First-principles data

Calculations on Ag2SnSTe2 (P3m1) with PET-OMAD-S (machine-learned potential) yield an E_form of -0.13 eV/atom.
Calculations on MnFe2Ni3 (P4/mmm) with LDA (remark: doubtful: it includes the strain energy of another functional's geometry) yield an E_form of 0.17 eV/atom.
Calculations on CaAg2Cu4 (I4/mmm) with GGA-PBEsol yield an E_form of 0.00 eV/atom.
Calculations on Cu2ZnI3Cl (Cm) with LDA yield an E_form of -0.59 eV/atom.